DFT results

| Crystal | System | Method | Remark | Result |
|---|---|---|---|---|
| reaction Ru(C6H6)(chd)* → Ru(chd)* + C6H6* on Ru(0001) precovered with 7.5 NH per nm² | 1.59 nm² cell, chd: 1,3-cyclohexadiene | rev-vdW-DF2 | this method missed its lab check on clean surfaces' barriers; the path may rise further; only an estimate, as no saddle converged | transition-state energy relative to the adsorbed reactant 1.48 eV; transition-state energy relative to the gas-phase reactant 0.64 eV |
| reaction Ti(CH3)2Cp2* → Ti(cyclo[CCHCHCHCH])(CH3)2(Cp)* + H* on Al-terminated Al3Ti(110) | - | RPBE//rev-vdW-DF2 | it probably has a faster way to split; the reactant is unbound in this method, so this means little | transition-state energy relative to the adsorbed reactant 1.63 eV |
| dissociation of adsorbed CH2CHCHCH2 into CH2CHCHCH* and H* on Si-terminated C54 TiSi2(111) | - | RPBE//rev-vdW-DF2 | - | transition-state energy relative to the adsorbed reactant 1.12 eV; transition-state energy relative to the gas-phase reactant 0.72 eV |
| surface reaction CH3C(CH2)CH3_ads → CH3C(CH2)CH2_ads + H_ads on TiN(100), N/Ti termination | - | rev-vdW-DF2 | this method missed its lab check | transition-state energy relative to the adsorbed reactant 1.15 eV; transition-state energy relative to the gas-phase reactant 0.51 eV |
| reaction Rh(C2H4)(Cp)* → Rh(C2H4)* + (Cp)* on Rh(111) | - | RPBE//rev-vdW-DF2 | DFT didn't follow the whole path | transition-state energy relative to the adsorbed reactant 0.04 eV |
| surface reaction CHCCC_ads → CHC_ads + C2_ads over Mo(110) | - | RPBE//rev-vdW-DF2 | - | transition-state energy relative to the adsorbed reactant 0.57 eV |
| splitting of surface-bound Mo(NH)(OH)Cl2 into surface-bound Mo(NH)(OH)Cl and one chlorine adatom on the (001) face of beta-Mo2N terminated by molybdenum and nitrogen | - | optB88-vdW//rev-vdW-DF2 | the same calculation in rev-vdW-DF2 missed its lab check; the program warned about an electronic state | transition-state energy relative to the adsorbed reactant 0.67 eV |
| the reaction CNH* → CN* + H* on Si-terminated NbSi2(10-12) | - | rev-vdW-DF2 | this method missed its lab check; the surface itself rearranges | transition-state energy relative to the adsorbed reactant 1.37 eV |
| CH3C(CH2)NC(CH2)N* dissociation into CH3CCH2* and CH2C(N)N* on the Ni/Si-terminated NiSi(111) surface | - | r²SCAN+rVV10//rev-vdW-DF2 | the same calculation in rev-vdW-DF2 missed its lab check | transition-state energy relative to the adsorbed reactant 1.27 eV |
| the reaction Ru(CH3CH(CH2)CH3)F4* → RuF4* + CH3CH(CH2)CH3* on Al-terminated RuAl(100) | - | RPBE//rev-vdW-DF2 | only an estimate, as no saddle converged | transition-state energy relative to the adsorbed reactant 1.76 eV |
| scission of chemisorbed Ni(NO) into adsorbed Ni and adsorbed NO on Si-terminated NiSi2(111) | - | optB88-vdW//rev-vdW-DF2 | the same calculation in rev-vdW-DF2 missed its lab check | transition-state energy relative to the adsorbed reactant 0.39 eV |
| elementary step cyclo[C(CH2CH3)(SiH2)CHCHCHCH]* → cyclo[C(CH2CH3)(SiH)CHCHCHCH]* + H* over Si-terminated IrSi(011) (lattice parameters b < a < c) | - | rev-vdW-DF2 | this method missed its lab check; the saddle has no imaginary mode on a rigid slab | transition-state energy relative to the adsorbed reactant 0.16 eV |